| Formula | System | Method | Remark | net spin magnetic moment in charge state +2 [μ_B] | Minimum indium–indium separation across the vacancy in the +2 charge state [Å] |
|---|---|---|---|---|---|
| V_O near the a-HfO2/a-In3GaZn2O8 interface | 3.9 Å into the amorphous In3GaZn2O8 from interface 2, at a site bonded to 4 In | DFT-HSE06 | one site in one model; the defect moves or rebonds away from this site | 0.00 | 3.27 |